Simulation summary

## β-Si3N4(0001) with 6.0 F and 6.0 NH per nm², ligand transfer F* + Hhfac → hfac* + HF, which hands hfac to a top Si atom (originally bonded to 3 N and 1 F), 1.50 nm² cell
r²SCAN+rVV10 results
remark: the product has a lower form
zero-point correction to ΔE_r, non-interacting reactants to non-interacting products: -0.12 eV

## α-cristobalite SiO2(101) with 4.9 single silanols per nm², reaction O-SiH2(NEt2)* + O → O-SiH2(NEtCHMe)* + OH (hydrogen abstraction by a radical; following O-H* + SiH2(NEt2)2 → O-SiH2(NEt2)* + HNEt2; the grafted Si is bonded to one O of the surface), 1.63 nm² cell
r²SCAN+rVV10 results
reaction zero-point energy change ΔZPE (infinitely separated reactants to infinitely separated products): -0.14 eV

## clean rutile GeO2(110) surface, etch step SF4(g) → F (on 1 Ge) + SF3 (on 1 O) (SF4 breaking its S-F bond), supercell cross-section 1.07 nm²
r²SCAN+rVV10 results
remark: sensitive to the slab's thickness
ZPE correction to the reaction energy (separated reactants → product): 0.04 eV

## otherwise adsorbate-free Si0.5Ge0.5(001) 2×1 surface, epitaxially strained to Si (−2.0%), reaction AsH2* → AsH* + H* (decomposition of an adsorbed fragment; the group's H moves to a surface Si atom that is two bonds from its site, and its As atom bonds to a surface Ge atom that is two bonds from its site) at the two atoms of one dimer (Si-AsH2 and Si-H), periodic surface cell, 2.36 nm²
r²SCAN+rVV10 results
remark: a state with two lone dangling bonds may have a lower, spin-polarized form; one random arrangement of the alloy; the reference surface relaxed to a lower form
change in the calculated reaction energy on including ZPE: 0.02 eV